Calculated properties

According to PET-MAD, Rh9Zr2Sc5Y4B16 (space group P6/mmm) (temperature: 1600) has a difference between the highest and lowest coefficients of linear thermal expansion along the lattice axes over 300–1600 K, from molecular dynamics with a universal machine-learning interatomic potential of 0.7 ppm/°C.